crystal; symmetry; method; remark; result
Nb5Pt3; Cmmm; r2SCAN; -; density of states at the Fermi energy 0.70 per eV per atom
Mn3NiIr4; Pmmm; r2SCAN; -; "avg. Bader charge (Mn) 0.89 e; avg. Bader charge (Ni) 0.19 e; avg. Bader charge (Ir) -0.71 e"
Rb2Li14Pb3O14; Immm; r2SCAN; -; CBM effective mass 0.60 m0
tetragonal Ti₂Pd₂Ag₂InAl; P-4m2, no. 115; r2SCAN; metallic, and in good metals electrons carry most of the heat; "K/G 3.60; speed of longitudinal sound waves 4.69 km s⁻¹; transverse sound velocity 2.11 km s⁻¹; average sound velocity 2.38 km s⁻¹; θ_D 279 K; theoretical minimum κ_L 0.77 W/(m K)"
Ba3ScIrO6; R-3c; r2SCAN; -; E_f -2.72 eV/atom
orthorhombic MoCo₂Rh; Ama2, no. 40; r2SCAN; -; "electron occupation of the 4d subshell per molybdenum atom 5.3; occupied Mo 4d band centre relative to E_F -3.22 eV; electron occupation of the 3d subshell per cobalt atom 7.8; occupied Co 3d band centre relative to E_F -2.35 eV; electron occupation of the 4d subshell per rhodium atom 8.2; occupied Rh 4d band centre relative to E_F -3.55 eV"
orthorhombic Zr₃Mn₄Si₄; Immm, no. 71; r2SCAN; -; bulk modulus B_0 124 GPa
monoclinic WSb₂S; C2/m, no. 12; r2SCAN; -; second-order elastic constant C46 -6.8 GPa